First-principles data

Compound  Space group  Functional  Result
Sc4Mg3Hf  #123  r2SCAN meta-GGA  partial DOS of Sc 3d states at EF per eV and Sc atom 1.11; partial DOS of Hf 5d states at EF per eV and Hf atom 0.87
NiBi3  #11  r²SCAN+rVV10  partial DOS of Ni 3d states at EF per eV and Ni atom 0.37; partial DOS of Bi 6s states at EF per eV and Bi atom 0.027; partial DOS of Bi 6p states at EF per eV and Bi atom 0.41
Pd4Al3Ge  #146  r2SCAN meta-GGA  partial DOS of Pd 4d states at EF per eV and Pd atom 0.13; partial DOS of Al 3p states at EF per eV and Al atom 0.19; partial DOS of Ge 4s states at EF per eV and Ge atom 0.060; partial DOS of Ge 4p states at EF per eV and Ge atom 0.18
Pd2InSi  Pmmn  r2SCAN meta-GGA  partial DOS of Pd 4d states at EF per eV and Pd atom 0.14; partial DOS of In 5s states at EF per eV and In atom 0.066; partial DOS of In 5p states at EF per eV and In atom 0.30; partial DOS of Si 3p states at EF per eV and Si atom 0.33
CaPdPtAl2  #129  r2SCAN meta-GGA  partial DOS of Ca 3d states at EF per eV and Ca atom 0.37; partial DOS of Pd 4d states at EF per eV and Pd atom 0.28; partial DOS of Pt 5d states at EF per eV and Pt atom 0.20; partial DOS of Al 3p states at EF per eV and Al atom 0.49
LaYNi4  F-43m  r2SCAN meta-GGA  partial DOS of La 5d states at EF per eV and La atom 0.30; partial DOS of La 4f states at EF per eV and La atom 0.052; partial DOS of Y 4d states at EF per eV and Y atom 0.32; partial DOS of Ni 3d states at EF per eV and Ni atom 0.31
Ru2HfIn  P4/mmm  r2SCAN meta-GGA  partial DOS of Ru 4d states at EF per eV and Ru atom 0.64; partial DOS of Hf 5d states at EF per eV and Hf atom 0.34; partial DOS of In 5s states at EF per eV and In atom 0.025; partial DOS of In 5p states at EF per eV and In atom 0.34
La2Mg4IrAu  #38  r2SCAN meta-GGA  partial DOS of La 5d states at EF per eV and La atom 0.96; partial DOS of La 4f states at EF per eV and La atom 0.11; partial DOS of Ir 5d states at EF per eV and Ir atom 0.32; partial DOS of Au 5d states at EF per eV and Au atom 0.041
CrPt6Ga  #123  r2SCAN meta-GGA  partial DOS of Cr 3d states at EF per eV and Cr atom 2.35; partial DOS of Pt 5d states at EF per eV and Pt atom 1.05; partial DOS of Ga 4s states at EF per eV and Ga atom 0.047; partial DOS of Ga 4p states at EF per eV and Ga atom 0.15
WNi3Pd2  #65  r2SCAN meta-GGA  partial DOS of W 5d states at EF per eV and W atom 0.83; partial DOS of Ni 3d states at EF per eV and Ni atom 0.38; partial DOS of Pd 4d states at EF per eV and Pd atom 0.38
Y5Rh3  #2  r2SCAN meta-GGA  partial DOS of Y 4d states at EF per eV and Y atom 0.83; partial DOS of Rh 4d states at EF per eV and Rh atom 0.25
Cr2V4Se9  C2/c  r2SCAN meta-GGA  partial DOS of Cr 3d states at EF per eV and Cr atom 0.13; partial DOS of V 3d states at EF per eV and V atom 0.64; partial DOS of Se 4p states at EF per eV and Se atom 0.19
Ca2Pd2Sn  #15  r2SCAN meta-GGA  partial DOS of Ca 3d states at EF per eV and Ca atom 0.41; partial DOS of Pd 4d states at EF per eV and Pd atom 0.33; partial DOS of Sn 5s states at EF per eV and Sn atom 0.034; partial DOS of Sn 5p states at EF per eV and Sn atom 1.06
Ba2In4Sn3Ge  #115  r2SCAN meta-GGA  partial DOS of Ge 4p states at EF per eV and Ge atom 0.48
YScIr  #62  r2SCAN meta-GGA  partial DOS of Y 4d states at EF per eV and Y atom 0.81; partial DOS of Sc 3d states at EF per eV and Sc atom 0.85; partial DOS of Ir 5d states at EF per eV and Ir atom 0.15
Hf2Zr3TaN6  #12  r2SCAN meta-GGA  partial DOS of Hf 5d states at EF per eV and Hf atom 0.38; partial DOS of Zr 4d states at EF per eV and Zr atom 0.60; partial DOS of Ta 5d states at EF per eV and Ta atom 0.78; partial DOS of N 2p states at EF per eV and N atom 0.12
Ba2RuPdGa6  #166  r2SCAN meta-GGA  partial DOS of Ba 5d states at EF per eV and Ba atom 0.25; partial DOS of Ru 4d states at EF per eV and Ru atom 1.10; partial DOS of Pd 4d states at EF per eV and Pd atom 0.14; partial DOS of Ga 4s states at EF per eV and Ga atom 0.030; partial DOS of Ga 4p states at EF per eV and Ga atom 0.29
Cs4NaU3O12  #229  r2SCAN meta-GGA  partial DOS of U 6d states at EF per eV and U atom 0.014; partial DOS of U 5f states at EF per eV and U atom 0.28; partial DOS of O 2p states at EF per eV and O atom 0.66
MgZr2Ru5B2  #127  r2SCAN meta-GGA  partial DOS of Zr 4d states at EF per eV and Zr atom 0.54; partial DOS of Ru 4d states at EF per eV and Ru atom 1.06; partial DOS of B 2p states at EF per eV and B atom 0.14
FeRhPt14  #38  r2SCAN meta-GGA  partial DOS of Fe 3d states at EF per eV and Fe atom 0.38; partial DOS of Rh 4d states at EF per eV and Rh atom 1.39; partial DOS of Pt 5d states at EF per eV and Pt atom 1.19
Mg3Al  I4/mmm  r2SCAN meta-GGA  partial DOS of Al 3p states at EF per eV and Al atom 0.58
MgZr6Rh5  #71  r2SCAN meta-GGA  partial DOS of Zr 4d states at EF per eV and Zr atom 0.73; partial DOS of Rh 4d states at EF per eV and Rh atom 0.42
Sc4AuPSe2  #10  r2SCAN meta-GGA  partial DOS of Sc 3d states at EF per eV and Sc atom 0.85; partial DOS of Au 5d states at EF per eV and Au atom 0.052; partial DOS of P 3p states at EF per eV and P atom 0.066; partial DOS of Se 4p states at EF per eV and Se atom 0.071
LuNiBC  #129  r2SCAN meta-GGA  partial DOS of Lu 5d states at EF per eV and Lu atom 0.19; partial DOS of Lu 4f states at EF per eV and Lu atom 0.004; partial DOS of Ni 3d states at EF per eV and Ni atom 0.16; partial DOS of B 2p states at EF per eV and B atom 0.11; partial DOS of C 2p states at EF per eV and C atom 0.11